Simulation summary

Calculations on Li7Ge2O6F3 [R-3, No. 148] with r2SCANh yield a cell volume per atom of 8.2 Å³ per atom.
With DFT-r2SCAN, we obtain for CaSc2ZrO6 [R3, No. 146] a heat of formation of -3.69 eV atom⁻¹.
With DFT-r2SCAN, we obtain for Heusler Ru2TaAl [Fm-3m] a magnetic moment of 0.00 μB/atom.
With DFT-r2SCAN, we obtain for ScPtCu [P4/nmm] a mass per unit volume of 10.14 g/cm^3, an E_coh of 5.38 eV atom⁻¹ and an electronic density of states at the Fermi level N(EF) of 0.407 per eV per atom.
With DFT-r2SCAN, we obtain for LuRh3Tl2 [P-3m1, No. 164] a heat of formation of -0.40 eV atom⁻¹.
With DFT-PBEsol, we obtain for NaCaC2N [Cm] a heat of formation of -0.31 eV atom⁻¹.
With DFT-PBE, we obtain for Sc4ZrAlSi4 [Cmcm, No. 63] a magnetic moment of 0.00 μB/atom.
With DFT-r2SCAN, we obtain for Nb4Co7Ga2Ge2 [Fmm2, No. 42] a magnetic moment of 0.47 μB/atom.
Calculations on CoFe2O2F4 [P42/mnm, No. 136] with r2SCAN+U yield a cell volume per atom of 11.2 Å³ per atom.
With r2SCAN+D4, we obtain for (SeO2)(Cl2)2 [Fdd2, No. 43] a heat of formation of -0.30 eV atom⁻¹.
With DFT-PBEsol, we obtain for V7Ru [P4/mmm, No. 123] a magnetic moment of 0.00 μB/atom.
With DFT-HSE06, we obtain for Mg4NiSiH4 [Amm2, No. 38] a calculated minimum direct band gap of 1.63 eV.
With r2SCAN+U, we obtain for Ac2FeAlO6 [P4/mbm, No. 127] a magnetic moment of 0.00 μB/atom.
With r2SCAN+rVV10, we obtain for Ba3MnSe5 [P63/m, No. 176] a cell volume per atom of 28.1 Å³ per atom.
With DD-r2SCANH, we obtain for Be3P4O13 [P1, No. 1] a calculated energy band gap of 10.79 eV.
With DFT-PBE, we obtain for antiperovskite Mn4N [Pm-3m, No. 221] a mass per unit volume of 7.32 g/cm^3, an energy relative to competing phases of 11 meV per atom, an E_coh of 4.34 eV atom⁻¹ and an electronic density of states at the Fermi level N(EF) of 0.58 per eV per atom. Experiment gives it a density of 6.76 g/cm³ (X-ray).
With HSE06+D3, we obtain for γ-CuI [F-43m, No. 216] a calculated energy band gap of 2.74 eV. When it is measured, the band gap is 2.95 eV (sphalerite, 298 K, direct).
Calculations on MoSeCl3 [C2/c] with DFT-PBE yield a magnetic moment of 0.00 μB/atom.
With DFT-r2SCAN, we obtain for Bi2OClF3 [C2/m, No. 12] a calculated minimum direct band gap of 4.50 eV.
With r2SCAN+rVV10, we obtain for Ba2Mn3As3F [P4/nmm] a calculated minimum direct band gap of 0.76 eV.
Calculations on Rb3NbSe2S2 [Fmm2, No. 42] with r2SCAN+rVV10 yield a cell volume per atom of 33.6 Å³ per atom.
Calculations on TlCdI3 [Pnma] with HSEsol yield a magnetic moment of 0.00 μB/atom.
With r2SCAN+U, we obtain for Cs2Co2O5 [Cmc21, No. 36] a ferromagnetic stabilization energy relative to the lowest competing magnetic order of -439 meV per magnetic atom.
With DFT-HSE06, we obtain for SrCaPb [R-3m, No. 166] a calculated minimum direct band gap of 1.01 eV.
With PBEsol+DMFT at 600 K, paramagnetic, we obtain for CrTiTaO6 [P42nm, No. 102] a largest instantaneous local magnetic moment along one axis from DMFT of 3.08 μ_B, a max. long-lived local moment mz (DMFT, PM phase) of 2.9 μ_B and a paramagnetic DFT+DMFT gap of 2.3 eV.
With DFT-r2SCAN, we obtain for Li3Ni2GaGe2 [R3m, No. 160] a mass per unit volume of 5.94 g/cm^3, an energy relative to competing phases of 47 meV per atom, an E_coh of 3.43 eV atom⁻¹ and an electronic density of states at the Fermi level N(EF) of 0.28 per eV per atom.
With DFT-PBE, we obtain for ThMn2AlGe [I4mm, No. 107] a cell volume per atom of 18.4 Å³ per atom.
With r2SCAN+rVV10, we obtain for NaYCr2N4 [I-4, No. 82] a maximum magnetic moment on an individual atom of 1.75 μ_B, a μ_0M_s of 0.46 T, a spin polarization ratio at the Fermi energy (absolute value) of 100 % and a ferromagnetic stabilization energy relative to the lowest competing magnetic order of 53 meV per magnetic atom.
With DFT-r2SCAN, we obtain for Rb2LiLuSb2 [P-4m2, No. 115] a cell volume per atom of 35.4 Å³ per atom.
Calculations on antiperovskite Co3SnC [Pm-3m, No. 221] with DFT-r2SCAN yield a heat of formation of 0.15 eV atom⁻¹.
Calculations on CaMn2Sb2 [P-3m1, No. 164] with DFT-HSE06 yield a heat of formation of -0.70 eV atom⁻¹.
With DFT-r2SCAN, we obtain for BaZnH4 [P21/m] a cell volume per atom of 14.0 Å³ per atom.